First-principles data

## amorphous SiO2 surface with an OH density of 4.1 nm⁻², reaction [C11H19O2]* + Ru(tmm)(CO)3 → [C11H19O2]Ru(tmm)(CO)2* + CO (Ru(tmm)(CO)3 = tricarbonyl(trimethylenemethane)ruthenium) at a full inhibitor layer of 2,2,6,6-tetramethyl-3,5-heptanedione (enol) (bound by Hthd + OH* → C11H19O2* + H2O; 1.4 per nm²), surface cell area 1.45 nm², p = 10 Pa
transition-state theory on ωB97M-V//r2SCAN+rVV10 results
remark: not checked against measurements; an unconfirmed saddle; one patch of a glass that a learned potential made; the reference layer relaxed to a lower form; the slab has a lower form; with estimated vibrations
log10(net TOF / s⁻¹) at 150 °C, without competing reactions: -23.5
log10(net TOF / s⁻¹) at 250 °C, without competing reactions: -19.3
log10(net TOF / s⁻¹) at 350 °C, without competing reactions: -16.5